Computed values

compound  space group  functional  result
Ba8P3NBr4  R-3m  r2SCAN+rVV10  d$_{NN}$(Ba–N) 2.91 Å; d$_{NN}$(Ba–P) 3.12 Å; d$_{NN}$(Ba–Br) 3.44 Å
MgAgAl  Pnma, no. 62  r2SCAN meta-GGA  d$_{NN}$(Ag–Al) 2.62 Å; d$_{NN}$(Mg–Ag) 2.84 Å
UPd2Sn  Pnma, no. 62  r2SCAN meta-GGA  d$_{NN}$(Pd–Sn) 2.72 Å; d$_{NN}$(U–Pd) 2.84 Å
Ag$_{2}$ScF$_{5}$  Pnma, no. 62  r2SCAN meta-GGA  d$_{NN}$(Sc–F) 2.02 Å; d$_{NN}$(Ag–F) 2.42 Å
Sr2NI  P63/mmc  r2SCAN+rVV10  d$_{NN}$(Sr–N) 2.65 Å; d$_{NN}$(Sr–I) 3.43 Å
IrPdZnGa  F$\bar{4}$3m, no. 216  r2SCAN meta-GGA  d$_{NN}$(Ir–Ga) 2.62 Å; d$_{NN}$(Ir–Zn) 2.62 Å; d$_{NN}$(Pd–Zn) 2.62 Å
gamma-glycine (C$_{2}$H$_{5}$O$_{2}$N)  P3$_{1}$, no. 144  r2SCAN+rVV10  d$_{NN}$(H–N) 1.03 Å; d$_{NN}$(C–H) 1.09 Å; d$_{NN}$(C–O) 1.25 Å
C$_{3}$H$_{5}$N$_{9}$O$_{4}$  P2$_{1}$/m, no. 11  r2SCAN+rVV10  d$_{NN}$(H–O) 0.97 Å; d$_{NN}$(H–N) 1.02 Å; d$_{NN}$(O–N) 1.24 Å; smallest nitrogen–nitrogen separation d$_{min}$ 1.29 Å; d$_{NN}$(C–N) 1.30 Å
SrIr$_{2}$GeSi  P4/nmm, no. 129  r2SCAN meta-GGA  d$_{NN}$(Ir–Si) 2.45 Å; d$_{NN}$(Ir–Ge) 2.51 Å; d$_{NN}$(Sr–Ir) 3.22 Å
BaPtSb  P-6m2  r2SCAN+rVV10  d$_{NN}$(Pt–Sb) 2.63 Å; d$_{NN}$(Ba–Pt) 3.59 Å
SrZrCl$_{6}$  R$\bar{3}$, no. 148  r2SCAN+rVV10  d$_{NN}$(Zr–Cl) 2.47 Å; d$_{NN}$(Sr–Cl) 2.90 Å
ZrFe$_{4}$Pd  F$\bar{4}$3m, no. 216  r2SCAN meta-GGA  smallest iron–iron separation d$_{min}$ 2.45 Å; d$_{NN}$(Fe–Pd) 2.87 Å; d$_{NN}$(Zr–Fe) 2.87 Å
La$_{2}$NiPdN  P4/mmm, no. 123  r2SCAN meta-GGA  d$_{NN}$(Ni–N) 1.84 Å; d$_{NN}$(La–N) 2.59 Å; d$_{NN}$(La–Pd) 3.18 Å
ordered Sr$_{2}$FeW$_{0.2}$Mo$_{0.8}$O$_{6}$  P$\bar{1}$, no. 2  r2SCAN+U  d$_{NN}$(Mo–O) 1.87 Å; d$_{NN}$(W–O) 1.90 Å; d$_{NN}$(Fe–O) 1.94 Å; d$_{NN}$(Sr–O) 2.58 Å
Sc$_{3}$O$_{3}$N  P2$_{1}$/m, no. 11  r2SCAN meta-GGA  d$_{NN}$(Sc–O) 2.00 Å; d$_{NN}$(Sc–N) 2.16 Å
SrIn2S4  Fddd  r2SCAN+rVV10  d$_{NN}$(In–S) 2.42 Å; d$_{NN}$(Sr–S) 3.08 Å
C$_{9}$H$_{9}$BrN$_{2}$O$_{4}$  P$\bar{1}$, no. 2  r2SCAN+rVV10  d$_{NN}$(C–Br) 1.89 Å
CoIn$_{5}$  I4/mcm, no. 140  r2SCAN meta-GGA  d$_{NN}$(Co–In) 2.65 Å
K$_{4}$Zn$_{3}$SnF$_{12}$  Im$\bar{3}$m, no. 229  r2SCAN meta-GGA  d$_{NN}$(Zn–F) 1.93 Å; d$_{NN}$(Sn–F) 2.27 Å; d$_{NN}$(K–F) 2.97 Å
Ca$_{3}$Ir$_{4}$Ge$_{4}$  I$\bar{4}$3m, no. 217  r2SCAN meta-GGA  d$_{NN}$(Ir–Ge) 2.34 Å; d$_{NN}$(Ca–Ge) 3.11 Å
RbK2Au3P2  R-3m, no. 166  r2SCAN+rVV10  d$_{NN}$(Au–P) 2.40 Å; d$_{NN}$(K–P) 3.22 Å; d$_{NN}$(Rb–Au) 3.73 Å
SrPd2AsP  I4/mmm  r2SCAN meta-GGA  d$_{NN}$(Pd–P) 2.42 Å; d$_{NN}$(Pd–As) 2.57 Å; d$_{NN}$(Sr–P) 3.29 Å
Fe7Ge4  Cmcm  r2SCAN meta-GGA  d$_{NN}$(Fe–Ge) 2.40 Å; smallest iron–iron separation d$_{min}$ 2.50 Å
SrAl$_{5}$  P6/mmm, no. 191  r2SCAN meta-GGA  smallest aluminum–aluminum separation d$_{min}$ 2.73 Å; d$_{NN}$(Sr–Al) 3.31 Å
CrTa$_{6}$C$_{3}$S$_{6}$  C2/m, no. 12  r2SCAN meta-GGA  d$_{NN}$(Ta–C) 2.21 Å; d$_{NN}$(Cr–S) 2.43 Å
TlBi$_{2}$O$_{4}$Cl  P4/mmm, no. 123  r2SCAN meta-GGA  d$_{NN}$(Bi–O) 2.22 Å; d$_{NN}$(Tl–O) 2.38 Å; d$_{NN}$(Bi–Cl) 3.39 Å
V$_{2}$Mn$_{21}$C$_{6}$  P1, no. 1  r2SCAN meta-GGA  d$_{NN}$(Mn–C) 2.04 Å; smallest manganese–manganese separation d$_{min}$ 2.38 Å; d$_{NN}$(V–Mn) 2.45 Å
Ba$_{2}$Pd$_{4}$In$_{3}$Sn  P$\bar{4}$m2, no. 115  r2SCAN meta-GGA  d$_{NN}$(Pd–In) 2.72 Å; d$_{NN}$(Pd–Sn) 2.75 Å; d$_{NN}$(Ba–Pd) 3.50 Å
SrBi$_{2}$F$_{8}$  C2/m, no. 12  r2SCAN meta-GGA  d$_{NN}$(Bi–F) 2.32 Å; d$_{NN}$(Sr–F) 2.52 Å
Li$_{2}$PbBiCl$_{8}$  P2/m, no. 10  r2SCAN+rVV10  d$_{NN}$(Li–Cl) 2.51 Å; d$_{NN}$(Bi–Cl) 2.66 Å; d$_{NN}$(Pb–Cl) 2.68 Å
Li$_{3}$FeP$_{8}$O$_{24}$  C2, no. 5  r2SCAN+U  d$_{NN}$(P–O) 1.47 Å; d$_{NN}$(Li–O) 1.93 Å; d$_{NN}$(Fe–O) 1.98 Å
Tl$_{3}$TmSb$_{2}$Se$_{6}$  C2/m, no. 12  r2SCAN+rVV10  d$_{NN}$(Tm–Se) 2.83 Å; d$_{NN}$(Sb–Se) 2.87 Å; d$_{NN}$(Tl–Se) 3.24 Å